Calculated properties

Crystal	Space group	Functional	Result
pyrite-type MgTe2	-	DFT-PBE	density 5.17 g/cm³; energy above competing phases 7 meV/atom; cohesive energy 2.69 eV/atom
LuThPd2 intermetallic	No. 51	DFT-r2SCAN	density 11.32 g/cm³; cohesive energy 5.49 eV/atom; states at Fermi level 0.686 per eV per atom
HfB2O5	Pnnm	DFT-r2SCAN	density 4.81 g/cm³; energy above competing phases 154 meV/atom; cohesive energy 7.00 eV/atom
nickel iron sulfide (Ni11Fe4S16)	No. 164	DFT-r2SCAN	density 5.07 g/cm³; energy above competing phases 37 meV/atom; cohesive energy 4.25 eV/atom; states at Fermi level 0.25 per eV per atom
strontium gallium protactinium oxide (Sr2GaPaO6)	No. 14	DFT-r2SCAN	density 6.90 g/cm³; energy above competing phases 29 meV/atom; cohesive energy 6.17 eV/atom
NiMnVO5	C2/c	DFT-r2SCAN	density 4.35 g/cm³; energy above competing phases 39 meV/atom; cohesive energy 5.40 eV/atom
NaMn2AsS	I41md	DFT-r2SCAN	density 3.74 g/cm³; energy above competing phases 5 meV/atom; cohesive energy 3.52 eV/atom
Rb3Mg2PbBi3 intermetallic	No. 67	r²SCAN+rVV10	density 5.59 g/cm³; cohesive energy 2.37 eV/atom